DFT results

w-BN (P63mc), +1.6% biaxial strain in the (11-20) plane / DFT (PBE) / electron effective mass m*: 0.43 mₑ
Sr3SnTiO7 (I4mm) / DFT (PBEsol) / electron effective mass m*: 0.64 mₑ
SnTiPb2O6 (I4mm, No. 107), under an applied pressure of 6 GPa / DFT (PBE) / electron effective mass m*: 0.32 mₑ
Al2LuLaO6 (P-3m1, No. 164) / r2SCAN meta-GGA / electron effective mass m*: 0.40 mₑ
PbCsFBr2 (P4/mmm, No. 123), ε_[110] = -1.5%, uniaxial / DFT (PBE) / electron effective mass m*: 0.26 mₑ
SnGeSi2O8 (Pmmm, No. 47) / DFT (PBE) / electron effective mass m*: 0.28 mₑ
Zn2CdMgO4 (Pm, No. 6), (001) in-plane biaxial strain of -0.8% / DFT-LDA / electron effective mass m*: 0.14 mₑ
SnGe4Te5 (Cm, No. 8), +2.4% biaxial strain parallel to (001), zero out-of-plane strain / r2SCAN meta-GGA (remark: doubtful) / electron effective mass m*: 0.23 mₑ
CdYCsSe3 (Cmcm, No. 63) / DFT (PBEsol) / electron effective mass m*: 0.24 mₑ
CsGeBrI2 (Pmm2, No. 25) / DFT (PBEsol) / electron effective mass m*: 0.20 mₑ
SrSc2HfO6 (Imm2), at 8 GPa / DFT (PBEsol) / electron effective mass m*: 1.30 mₑ
Sc3AlO6 (R3) / DFT (PBEsol) (remark: doubtful) / electron effective mass m*: 2.41 mₑ
BaTaSbO6 (F-43m) / DFT (PBEsol) / electron effective mass m*: 0.36 mₑ
Zn4MgS5 (I-4m2, No. 119) / DFT-LDA / electron effective mass m*: 0.17 mₑ
YTaBr2Cl6 (P1) / PBE+D3(BJ) / electron effective mass m*: 2.23 mₑ
half-Heusler FeTaSb / WC / electron effective mass m*: 0.34 mₑ
SnHfSr2O6 (I4/m, No. 87), ε_[110] = -3%, uniaxial / DFT (PBE) / electron effective mass m*: 0.39 mₑ
Al3Ga2PAs4 (I-4m2, No. 119) / DFT (PBEsol) / electron effective mass m*: 0.14 mₑ
MoW3O12 (Pmm2, No. 25) / DFT (PBEsol) (remark: doubtful) / electron effective mass m*: 0.23 mₑ
pyrite-type MgTe2, +3% biaxial strain parallel to (111), zero out-of-plane strain / r2SCAN meta-GGA (remark: doubtful) / electron effective mass m*: 0.65 mₑ
Ba2SrTi3O9 (Cmmm), -1.5% biaxial strain in the (001) plane / DFT (PBEsol) / electron effective mass m*: 0.55 mₑ
TaSc3O7 (C222_1, No. 20) / DFT (PBE) / electron effective mass m*: 1.52 mₑ
wurtzite MgO, under +1.8% shear between [1-100] and [0001] / PBEsol+D3 / electron effective mass m*: 0.32 mₑ
CsPbClI2 (Pmmm), at 4 GPa / WC / electron effective mass m*: 0.27 mₑ